DFT results

[DD-PBE0 on HSE06 geometries] 4H-SiC, aluminum–silicon defect pair (Al_Si–Si_C), 4H polytype, charge 0, spin 1/2, on the quasi-cubic site of C and the quasi-cubic site of Si, about C3v symmetry, nucleus: Si with 4 C at 1.90 Å, 3.2 Å from the atom with the most spin: ∫(ρ↑ − ρ↓) dV over the atom's Voronoi cell = 0.004 electrons
[r²SCAN on HSE06 geometries] alpha-Al2O3 (R-3c), Ni on Al's site, charge -1, spin 1, about C3 symmetry, nucleus: Ni with 6 O at 1.98 to 2.07 Å, part of the defect and with the most spin: ∫(ρ↑ − ρ↓) dV over the atom's Voronoi cell = 1.662 electrons